V3Ir on AlN(10-10) by r²SCAN with HSE06 band edges (remark: this method failed its lab check) → electron barrier height 2.63 eV, hole barrier height 2.98 eV
rhombohedral Sb(0001) grown on CsCl-type TmTl(110) by r²SCAN+rVV10 → ideal work of separation (W_sep) 0.95 J/m2, smallest cross-interface atomic separation 3.01 Å, contact potential difference Φ(Sb) − Φ(TmTl) 0.22 eV
tetragonal CdSnAs₂(100)/tetragonal CdSnP₂(100) interface, coincidence cell 2 by HSE06 (remark: not checked against measurements) → valence band offset Ev(CdSnAs₂) − Ev(CdSnP₂) 0.41 eV, conduction band offset Ec(CdSnAs₂) − Ec(CdSnP₂) -0.61 eV
a-Al₂O₃–Lu interface by r2SCAN (remark: a learned potential made the glass) → workfunction of the detached gate metal 3.011 eV, unrelaxed work of adhesion 5.001 J/m2
P42/nmc HfO2(101) on I4/mmm La2O2Te(101) by r²SCAN+rVV10 with HSE06 band edges → valence band offset Ev(HfO₂) − Ev(La₂O₂Te) -4.23 eV, conduction band offset Ec(HfO₂) − Ec(La₂O₂Te) -0.55 eV
orthorhombic CaTiO₃(010) grown on orthorhombic antiperovskite Ba₃GeO(010) by r²SCAN+rVV10 → ideal work of separation (W_sep) 1.54 J/m2, smallest cross-interface atomic separation 1.81 Å, interface dipole 2.08 eV
tetragonal CdSnAs₂(110)/chalcopyrite CuAlTe₂(110) interface by r²SCAN+rVV10 with HSE06 band edges (remark: not checked against measurements) → valence band offset Ev(CdSnAs₂) − Ev(CuAlTe₂) 0.21 eV, conduction band offset Ec(CdSnAs₂) − Ec(CuAlTe₂) -1.71 eV
W(110) on Hf-ended SrHfO3(101) (orthorhombic perovskite structure) by r²SCAN+rVV10 → interfacial spacing d 1.79 Å
tetragonal MnIr(110) grown on C49 ZrSi₂(010) by r²SCAN+rVV10 → ideal work of separation (W_sep) 6.05 J/m2, smallest cross-interface atomic separation 2.44 Å, contact potential difference Φ(MnIr) − Φ(ZrSi₂) -0.57 eV
orthorhombic Si₂N₂O(010) grown on hexagonal Co(10-11) by r²SCAN+rVV10 (remark: an idealized interface; this method failed its lab check) → inverse interface capacitance 1/Ci (ions relaxed) -2.0 m²/F, interface contribution to EOT (relaxed ions) -0.7 Å
Pm-3m VTc(100) on I-42d AgInTe2(001) by r²SCAN+rVV10 → smallest cross-interface atomic separation 2.63 Å, interface dipole -1.33 eV
β-(AlₓGa₁₋ₓ)₂O₃ (x = 0.25)/β-(AlₓGa₁₋ₓ)₂O₃ (x = 0.625) heterojunction (substrate: β-Ga₂O₃(010)) by a dielectric-dependent hybrid + SOC (remark: this method failed a lab check: barrier for holes) → valence band offset Ev(β-Al₀.₅Ga₁.₅O₃) − Ev(β-Al₁.₂₅Ga₀.₇₅O₃) 0.132 eV